gaseous SiI3OCH(CH2N(CH3)2)(CH3) | PBE0-D3(BJ) | nearest-neighbor C-H distance: 1.090 Å | length of the longest C-H bond: 1.10 Å | C-C distance: 1.51 Å | d_C-O: 1.43 Å | d_C-N: 1.45 Å | d_Si-O: 1.61 Å
gaseous n-C3F7OCH3⁻, doublet, in loosely held pieces, anion of: heptafluoropropyl methyl ether | ωB97X-D3(BJ) | closest C-H distance: 1.094 Å | closest C-O distance: 1.237 Å | closest C-F distance: 1.339 Å | shortest C-C distance: 1.555 Å
gaseous cyclo[C(CH3)(SiH3)CHCHCHCH] | PBE0-D3(BJ) | nearest-neighbor C-H distance: 1.080 Å | length of the longest C-H bond: 1.09 Å | d_min(C-C): 1.350 Å | max. C-C bond length: 1.52 Å | d_Si-C: 1.92 Å | nearest-neighbor Si-H distance: 1.480 Å
gaseous CH3Br⁺, doublet, cation of: bromomethane | ωB97X-D3(BJ) | smallest carbon–hydrogen internuclear separation (central atom to ligand): 1.088 Å | center-to-ligand d_max(C–H): 1.101 Å | C–Br separation: 1.919 Å | minimum Br-C-H angle: 103 degrees | largest bromine–carbon–hydrogen bond angle: 108 degrees | smallest hydrogen–carbon–hydrogen angle: 111 degrees
gaseous CH3CH(CH3)NCCH2 | PBE0-D3(BJ) | nearest-neighbor C-H distance: 1.080 Å | length of the longest C-H bond: 1.10 Å | d_min(C-C): 1.310 Å | max. C-C bond length: 1.52 Å | nearest-neighbor C-N distance: 1.210 Å | length of the longest C-N bond: 1.46 Å
gaseous EtCpH, EtCpH: 1-ethylcyclopentadiene | PBE0-D3(BJ) | nearest-neighbor C-H distance: 1.080 Å | length of the longest C-H bond: 1.10 Å | d_min(C-C): 1.340 Å | max. C-C bond length: 1.52 Å
gaseous Me-amd⁺, singlet, rearranged, cation of: the neutral radical of the N,N'-dimethylacetamidinato ligand | ωB97X-D3(BJ) | closest C-H distance: 1.096 Å | closest C-N distance: 1.296 Å | shortest C-C distance: 1.459 Å
gaseous NiPr⁺, doublet, rearranged, cation of: isopropylnitrene | ωB97X-D3(BJ) | closest C-H distance: 1.088 Å | shortest C-C distance: 1.496 Å | closest C-N distance: 1.239 Å
gaseous StBu⁺, singlet, rearranged, cation of: tert-butanethiyl radical | ωB97X-D3(BJ) | closest C-H distance: 1.098 Å | shortest C-C distance: 1.486 Å | closest C-S distance: 1.640 Å
gaseous nPrSH⁻, doublet, in loosely held pieces, anion of: 1-propanethiol | ωB97X-D3(BJ) (remark: the ion is at best metastable) | closest C-H distance: 1.085 Å | shortest C-C distance: 1.484 Å | closest S-H distance: 1.343 Å
gaseous (CH3)2NNH2 | PBE0-D3(BJ) | nearest-neighbor C-H distance: 1.090 Å | length of the longest C-H bond: 1.11 Å | nearest-neighbor C-N distance: 1.440 Å | length of the longest C-N bond: 1.45 Å | N-N distance: 1.41 Å | nearest-neighbor N-H distance: 1.010 Å
gaseous NHSiMe3⁺, singlet, rearranged, cation of: trimethylsilylaminyl radical | ωB97X-D3(BJ) | closest C-H distance: 1.098 Å | closest Si-C distance: 1.825 Å | Si–N separation: 1.647 Å | closest N-H distance: 1.014 Å